First-principles data

HSE06 predicts that Sn2As2Te5 in P-3m1 has a calculated least direct gap of 0.30 eV, a calculated band gap with spin-orbit coupling of 0.11 eV and a calculated least direct gap with spin-orbit coupling of 0.23 eV.
r²SCAN+U predicts that Li5Ni3Sn2O10 in P-1 has an effective density of valence states at 300 K of 1.9e+20 per cm³, a distance to the next valence band of its spin of 0.11 eV and a distance to the valence top of the other spin of 0.62 eV.
r²SCAN gives Mg3HgS4 in P-43m an electron density of states mass of 0.24 m_e, an effective density of conduction states at 300 K of 2.9e+18 per cm³, a distance to the next conduction band of 1.75 eV, a hole mass of 1.4 m_e, a hole density of states mass of 5.4 m_e and an effective density of valence states at 300 K of 3.1e+20 per cm³.
r²SCAN+rVV10 gives C2H4N12 in P21/c an electron effective mass of 15.00 m_e.
r²SCAN gives Mn2CoAu in P4/mmm an electrons per atom (filled shells, Mn 3d) of 5.6, a band centre from the Fermi level (filled shells, Mn 3d) of -2.65 eV, an electrons per atom (filled shells, Co 3d) of 7.9, a band centre from the Fermi level (filled shells, Co 3d) of -1.99 eV, an electrons per atom (filled shells, Au 5d) of 9.7 and a band centre from the Fermi level (filled shells, Au 5d) of -5.26 eV.
r²SCAN predicts that GdNpRu2 in P4/mmm has a colour CIELAB (L*) of 79, a colour CIELAB (a*) of 4, a colour CIELAB (b*) of 1 and a colour CIELAB (C*) of 4.
r²SCAN+U gives CdMnO2Cl in P21/m a field gradient Vzz (Cd) of -8.70 ×10²¹ V/m², a field gradient's asymmetry (Cd) of 0.64, a field gradient Vzz (Mn) of 5.83 ×10²¹ V/m², a field gradient's asymmetry (Mn) of 0.49, a quadrupole coupling size (Mn) of 46.5 MHz and a highest NQR line (Mn) of 13.4 MHz.
r²SCAN gives CdGa4As4Se in R3m an electron mass (in the ab plane) of 0.054 m_e and an electron mass (along c) of 0.065 m_e.
r²SCAN+rVV10 gives K4Mg3Cl10 in I4/mmm an electron mass (in the ab plane) of 0.40 m_e and an electron mass (along c) of 0.77 m_e.
r²SCAN+rVV10 predicts that C14H14ClN3O in P-1 has a distance to the next valence band of 0.12 eV.
r²SCAN predicts that TiCoPdGa in F-43m has a mean Bader basin volume (Ti) of 9.6 Å³, a mean Bader basin volume (Co) of 13.9 Å³, a mean Bader basin volume (Pd) of 18.4 Å³ and a mean Bader basin volume (Ga) of 13.5 Å³.
r²SCAN+rVV10 predicts that NaTlTcCl6 in P-31c has a largest spin moment within a sphere of 2.06 μB.
HSE06 predicts that MoIr2Ge3 in Pmc21 has a calculated band gap of 0.00 eV.
r²SCAN shifted to the HSE06 gap predicts that YPuO5 in C2/c has an onset of direct absorption at 1 per μm of 3.20 eV, a calculated onset above band gap of 0.19 eV, an onset of direct absorption at 10 per μm of 3.33 eV, a direct absorption at 589 nm of 0.00 per μm and an efficiency of an ideal solar cell 0.5 μm thick by direct absorption of 3.0 %.
r²SCAN gives YSc3Zr2N6 in C2/m a plasma frequency of 5.25 eV, a rms Fermi velocity of 8.14 ×10⁵ m/s, a resistivity times mean free path of 15.0 ×10⁻¹⁶ Ω m², a lowest plasma frequency of 5.10 eV, a highest plasma frequency of 5.35 eV and a resistivity times mean free path along best axis of 14.2 ×10⁻¹⁶ Ω m².
r²SCAN+rVV10 predicts that C14H12O8Zn2 in I41/a has a mean Bader basin volume (Zn) of 11.1 Å³, a mean Bader basin volume (H) of 6.9 Å³, a mean Bader basin volume (C) of 6.4 Å³ and a mean Bader basin volume (O) of 16.7 Å³.